Computed values

reaction Hf(CH3O)(MeCp)2(NH)* → Hf(CH3OH)(MeCp)2N* on Hf/N-terminated HfN(100) | harmonic transition-state theory on r2SCAN+rVV10//rev-vdW-DF2 (remark: the same calculation in rev-vdW-DF2 missed its lab check on barriers) | log10 of the forward rate coefficient in s⁻¹ at 200 °C -15.8 | log10 of the forward rate coefficient in s⁻¹ at 300 °C -10.8 | log10 of the forward rate coefficient in s⁻¹ at 400 °C -7.2 | log10(k_−1/s⁻¹), reverse step, T = 300 °C 6.1
SiMe3(NMe2) adsorbed on bare 4H-SiC(11-20), undissociated, 0.93 molecules/nm² | r2SCAN+rVV10 (remark: this method missed its lab check; at best metastable, as a reacted form is lower in r2SCAN+rVV10) | E_slab+ads − E_slab − E_ads,free -1.78 eV
gas-phase dipolar dissociation e⁻ + NbF5(py) → NbF4(py)⁺ + F⁻ + e⁻, py: pyridine | ωB97M-V//ωB97X-D3(BJ) (remark: not checked against measurements) | thermochemical threshold at 0 K 8.85 eV
one Co atom filling a monovacancy 2.1 Å beneath the Cu(111) surface | r2SCAN+rVV10 on rescaled rev-vdW-DF2 geometries (remark: the same calculation in rev-vdW-DF2 missed its lab check on pure metals; its moment differs between functionals, so its structure may too; a lower magnetic state may have been missed) | formation energy of substitutional Co with respect to elemental solid Cu and ferromagnetic bulk Co 0.54 eV
an O vacancy with added 2 H near the interface of amorphous HfO2 on amorphous InGa3Zn2O8, 0.7 Å into the amorphous InGa3Zn2O8 from interface 1 | HISS (remark: one site in one model; the passivant doesn't stay bonded at the defect; not checked against measurements) | total binding energy with respect to 2 isolated H atoms (positive = stable), Fermi level at the a-InGa3Zn2O8 conduction band edge 5.03 eV
polar Pca2₁ HfO2 with cation-site fractions of 6.25% Ba and 6.25% W, unstressed, one Hf28Ba2W2O64 SQS, uniform polarization inversion, SA-type oxygen displacement across the cation planes, Pbcm structure on the path | HSE06 on r2SCAN+rVV10 geometries (remark: not checked against measurements) | ΔE_sw (switching barrier) 149.4 meV per formula unit
Nb ad-cluster of 6 atoms on Al(111) | r2SCAN+rVV10 (remark: this method missed its lab check; reactions weren't searched for, so a lower one may exist) | ΔE (surface-bond-breaking vs lowest-energy intact configuration) -3.92 eV
ZnO (hexagonal, P63mc) with 2.78% Bi occupancy on the Zn site (1.2×10²¹ cm⁻³), periodic neutral impurities, r2SCAN lattice of the undoped host, spin-orbit coupling neglected | r²SCAN (remark: not checked against measurements; one dopant per cell can't show mixed charge states) | free-electron count per dopant 1